## Cs3KAu4 in Pm-3m
DFT-LDA results
volume: 39.4 Å³ per atom

## cubic SrMgIn₂ in Fm3̄m, No. 225
DFT-LDA results
volume: 25.6 Å³ per atom

## tetragonal SrRu₂GeP in I4mm, No. 107
hybrid DFT (HSE06) results
volume: 18.2 Å³ per atom

## cubic HfOsIrAl in F4̄3m, No. 216
vdW-DF results
volume: 16.2 Å³ per atom

## tetragonal ZrCoGe in P4/nmm, No. 129
hybrid DFT (HSE06) results
volume: 15.4 Å³ per atom

## rhombohedral ordered CaS₀.₅Te₀.₅ in R3̄m, No. 166
hybrid DFT (HSE06) results
volume: 27.6 Å³ per atom

## trigonal Co₂AlGe₂ in P3̄m1, No. 164
DFT (r2SCAN) results
volume: 13.2 Å³ per atom

## trigonal ordered Ga₀.₅Al₀.₅Te₀.₅S₀.₅ in P3m1, No. 156, -2.4% biaxial strain in the (0001) plane
PET-OMAD-S+D3(BJ) (machine-learned potential) results
volume: 23.2 Å³ per atom